Formula  Symmetry  System  Method  Remark  Energy of substitution [eV]
Al$_{3}$Cu$_{3}$Ti$_{2}$  Pmmm, no. 47  aluminum-site tin (site 2 of 3), site fraction 1/12  PET-OMat-S (machine-learned potential)  -  0.08
Al$_{3}$Ni$_{5}$  Cmmm, no. 65  aluminum-site copper (next to 4 Al and 8 Ni), site fraction 1/12  PBEsol  -  1.00
ordered HfSe$_{1.5}$Te$_{0.5}$  Pm, no. 6  selenium-site bismuth (site 2 of 3), site fraction 1/12  PET-OMat-S+D3(BJ) (machine-learned potential)  -  2.48
Cd2Zn3SSe4  R3m  In substituting for Cd (next to 3 S and 1 Se), 1 in 8  r2SCAN  -  1.23
AlGa$_{3}$Ca  I4mm, no. 107  aluminum-site zinc, site fraction 1/9  HSE06  -  -0.19
PdLaSi  P6$_{3}$/mmc, no. 194  silicon-site tin, site fraction 1/8  r2SCAN  -  0.25
HfBiCuS$_{4}$  Imma, no. 74  hafnium-site tantalum, site fraction 1/4  HSE06  -  2.48
ordered HfS$_{1.5}$Se$_{0.5}$  P3m1, no. 156  sulfur-site chlorine (site 1 of 3), site fraction 1/12  rev-vdW-DF2  -  -0.01
Rh$_{2}$SrP$_{2}$  P3$_{2}$21, no. 154  rhodium-site iron (site 2 of 2), site fraction 1/12  r2SCAN+rVV10  -  1.30
ordered TiPtCuIn$_{0.5}$Al$_{0.5}$  P$\bar{4}$m2, no. 115  titanium-site niobium (14-fold site), site fraction 1/8  BEEF-vdW  -  0.75
ScZrP2  P4/mmm  As substituting for P (next to 2 Sc and 4 Zr), 1 in 16  r2SCAN  -  0.39
filled skutterudite Pt$_{4}$ThGe$_{12}$  -  platinum-site zinc, site fraction 1/8  r2SCAN+SOC  doubtful: it includes the strain energy of another functional's geometry  1.87
Hf2ZrTiN4  P3m1  O substituting for N (next to 6 Hf), 1 in 16  TM  doubtful: it includes the strain energy of another functional's geometry  -1.62
ZnAu$_{2}$Mg$_{4}$  R$\bar{3}$m, no. 166  zinc-site tin, site fraction 1/7  LDA  doubtful: it includes the strain energy of another functional's geometry  0.37
Ag$_{2}$Au$_{2}$Mg$_{3}$  C2/m, no. 12  magnesium-site calcium (next to 2 Ag, 6 Au and 6 Mg), site fraction 1/12  PET-OMat-S (machine-learned potential)  -  0.04
Ca2MgAu3Al4  C222  Pb substituting for Al (site 1 of 3), 1 in 12  PET-OMAD-S (machine-learned potential)  -  1.26
D022 TiAl3  I4/mmm  Au substituting for Ti, 1 in 9  r2SCAN+rVV10  -  1.77
ordered Cd$_{0.25}$Hg$_{0.5}$Zn$_{0.25}$Te  P$\bar{4}$2m, no. 111  zinc-site antimony, site fraction 1/4  r2SCAN  doubtful  2.32
blue gold (In$_{2}$Au)  -  gold-site mercury, site fraction 1/8  r2SCAN  -  0.92
monoclinic FeAsO$_{4}$  -  iron-site cobalt, site fraction 1/8  r2SCAN+rVV10  not the ground state; doubtful: it includes the strain energy of another functional's geometry  1.60
AuCuSn2  P-1  Ga substituting for Sn (site 3 of 3), 1 in 12  vdW-DF-cx  doubtful: it includes the strain energy of another functional's geometry  0.08
Ga$_{4}$Pt$_{2}$RhBa  R$\bar{3}$m, no. 166  rhodium-site copper, site fraction 1/4  r2SCAN  -  1.03
InGa2AlAs4  I-42m  Pb substituting for Ga, 1 in 10  PBEsol  -  1.49
Bi$_{2}$Pd$_{2}$Sr  P$\bar{1}$, no. 2  bismuth-site germanium (5-fold site), site fraction 1/12  PET-OMAD-S (machine-learned potential)  -  -0.36
NbAs$_{2}$  C2/m, no. 12  arsenic-site gallium (8-fold site), site fraction 1/24  r2SCAN  -  1.66
ZrScBa$_{2}$O$_{6}$  Fm$\bar{3}$m, no. 225  zirconium-site titanium, site fraction 1/4  PBEsol  -  0.61
SrHfO3  Cmcm  Gd substituting for Sr (4-fold site), 1 in 8  PBEsol  -  0.94
InPd$_{2}$  Pnma, no. 62  palladium-site platinum (site 1 of 2), site fraction 1/16  HSE06  -  0.18
rutile SnO$_{2}$  -  tin-site tellurium, site fraction 1/8  MACE-MPA-0 (machine-learned potential)  -  2.63
ordered In$_{0.25}$Al$_{0.75}$As$_{0.125}$Sb$_{0.875}$  P3m1, no. 156  indium-site cadmium (next to 3 As and 1 Sb), site fraction 1/6  r2SCAN  -  0.70
α-Y$_{2}$NCl$_{3}$  -  chlorine-site oxygen (3-fold site), site fraction 1/12  r2SCAN+D3(BJ)-ATM  -  1.01
Pt$_{3}$Ba  C2/m, no. 12  barium-site hafnium (20-fold site), site fraction 1/9  MACE-MPA-0 (machine-learned potential)  -  1.04